Computed values

Sc2MnS in Cmcm, #63 was studied in PET-OMat-S (machine-learned potential) (remark: doubtful: it relaxed to a cell whose proportions differ from the given one's by over 8%), where its lowest Γ-point phonon frequency excluding acoustic modes (imaginary reported as negative) equals 92.09 1/cm.
Co5SnAs2 in Immm, #71 was studied in MACE-MPA-0 (machine-learned potential), where its lowest Γ-point phonon frequency excluding acoustic modes (imaginary reported as negative) equals 51.50 1/cm.
Within PET-MAD-S 1.6+D3(BJ) (machine-learned potential), BaAsBS4 in C2/m, #12 is found to have a lowest Γ-point phonon frequency excluding acoustic modes (imaginary reported as negative) of 29.92 1/cm.
dhcp Al in P63/mmc (+0.75% biaxial strain in the (0001) plane) was studied in EAM (force field), where its lowest Γ-point phonon frequency excluding acoustic modes (imaginary reported as negative) equals 83.10 1/cm.
Within MEAM (force field), MnCo6 in C2/m, #12 is found to have a lowest Γ-point phonon frequency excluding acoustic modes (imaginary reported as negative) of 126.1 1/cm.
Ca2Au2STeF2 in P4mm, #99 was studied in DFT-LDA, where its lowest Γ-point phonon frequency excluding acoustic modes (imaginary reported as negative) equals -65.70 1/cm.
Within WC, CdTiGa2 in P4/mmm, #123 is found to have a lowest Γ-point phonon frequency excluding acoustic modes (imaginary reported as negative) of 110.8 1/cm.
Ga3Al5N7Sb in P3m1, #156 was studied in PET-OMat-S (machine-learned potential), where its lowest Γ-point phonon frequency excluding acoustic modes (imaginary reported as negative) equals 28.38 1/cm.
titanium monoselenide in P6_3/mmc, #194 (in the TiPo lattice) was studied in DFT-LDA, where its lowest Γ-point phonon frequency excluding acoustic modes (imaginary reported as negative) equals -70.36 1/cm.
TiNi2Al in P4/mmm, #123 was studied in DFT (PBEsol), where its lowest Γ-point phonon frequency excluding acoustic modes (imaginary reported as negative) equals 148.3 1/cm.
Within PET-OMat-S (machine-learned potential), ordered BaGa0.5Al0.5 in R3m, #160 is found to have a lowest Γ-point phonon frequency excluding acoustic modes (imaginary reported as negative) of 48.44 1/cm.
Within SevenNet-l3i5 (machine-learned potential), YTiCu6 in Pmm2, #25 is found to have a lowest Γ-point phonon frequency excluding acoustic modes (imaginary reported as negative) of 82.54 1/cm.
Within DFT (PBEsol), La4AlSiNO8 in P2_1/c, #14 is found to have a lowest Γ-point phonon frequency excluding acoustic modes (imaginary reported as negative) of 65.17 1/cm, an average high-frequency dielectric constant of 4.062 and a n_avg (long-wavelength limit, mean over directions) of 2.015.
FeIn3 in P42/mnm was studied in HSE06 hybrid DFT (remark: doubtful: a missing or small moment may come from starting with too little spin, or none), where its lowest Γ-point phonon frequency excluding acoustic modes (imaginary reported as negative) equals 49.10 1/cm.
Within rVV10, HfTaNb2S8 in C2/m, #12 is found to have a lowest Γ-point phonon frequency excluding acoustic modes (imaginary reported as negative) of 47.17 1/cm.
Within Stillinger-Weber (force field), Hg3Zn3S4Se2 in P3m1, #156 is found to have a lowest Γ-point phonon frequency excluding acoustic modes (imaginary reported as negative) of 29.14 1/cm.
Cu3GeS4 in Pmn2_1, #31 was studied in MACE-MPA-0 (machine-learned potential), where its lowest Γ-point phonon frequency excluding acoustic modes (imaginary reported as negative) equals 59.10 1/cm.
Within DFT (PBEsol), Cs2NaBi in P63/mmc is found to have a lowest Γ-point phonon frequency excluding acoustic modes (imaginary reported as negative) of 26.44 1/cm.
Bi4S2SeTe3 in Imm2, #44 was studied in MACE-MPA-0 (machine-learned potential), where its lowest Γ-point phonon frequency excluding acoustic modes (imaginary reported as negative) equals -79.79 1/cm.
Within DFT (PBEsol), ScCo3B2 in P6/mmm, #191 is found to have a lowest Γ-point phonon frequency excluding acoustic modes (imaginary reported as negative) of 163.0 1/cm.
Within MACE-MPA-0 (machine-learned potential), AuBe5-type UNi5 ((001) biaxial strain, ε = +2%) is found to have a lowest Γ-point phonon frequency excluding acoustic modes (imaginary reported as negative) of 59.17 1/cm.
HfCuGa in P-62m was studied in DFT (PBEsol), where its lowest Γ-point phonon frequency excluding acoustic modes (imaginary reported as negative) equals 95.70 1/cm.
Within PET-OMAD-S (machine-learned potential), Na2SiAsP in Ima2, #46 is found to have a lowest Γ-point phonon frequency excluding acoustic modes (imaginary reported as negative) of 67.16 1/cm.
TiCoCuNi in F-43m, #216 was studied in HSE06 hybrid DFT, where its lowest Γ-point phonon frequency excluding acoustic modes (imaginary reported as negative) equals 147.1 1/cm.